Simulation summary

PW91 gives a 2D form of InSbSTe2 (remark: doubtful) a conduction band minimum below the vacuum level of 5.30 eV.
CHGNet 0.3.0 (machine-learned potential) gives monoclinic Hf4CN3 (No. 12) (-3% biaxial strain in the (001) plane) an energy relative to the unstrained structure of 22.43 meV/atom and a ⟨σ∥⟩ (tension positive) of -10.66 GPa.
GGA-PBE gives orthorhombic distrontium cuprate (Sr2CuO3) (No. 71) an average DOS within approximately ±0.2 eV of the Fermi level of 0.123 states/eV per atom.
GGA-PBE predicts that monoclinic Mn4Ir3RhSi4 (No. 6) (-0.8% uniaxial strain along [010]) has a net magnetization of 1.16 μB per atom.
MACE-MPA-0 (machine-learned potential) gives Ni4SnSi3 (R3) a C44 of 11.30 GPa.
GGA-PBE predicts that hexagonal silver(I) oxide (No. 164) (-2% uniaxial strain along [11-20]) has an a of 3.199 Å, a lattice constant c of 5.028 Å, a density ρ of 8.757 g/cc, an average nearest-neighbor distance ⟨dNN⟩ of 2.337 Å, a d_min(Ag–first shell) of 2.337 Å and a maximum first-shell bond length around silver of 2.346 Å. Experiment gives Ag2O (anti-CdI2 type, P-3m1) a = 3.072, c = 4.941 Å (high-temperature/high-pressure form). Experiment gives unstrained Ag2O (cubic, Pn-3m) a density of 7.14 g/cm³ (289.65 K).
r²SCAN predicts that orthorhombic ordered Hf2.5Zr2.5Pt3 (No. 38) (+1.5% biaxial strain in the (001) plane) has an average DOS within approximately ±0.4 eV of the Fermi level of 0.848 states/eV per atom, an energy relative to the unstrained structure of 7.020 meV/atom and a ⟨σ∥⟩ (tension positive) of 3.650 GPa.
GGA-PBE gives monoclinic ordered Si0.5Ge0.125Sn0.375 (No. 3) (-2% biaxial strain in the (001) plane) a volume of 25.6 Å3/atom.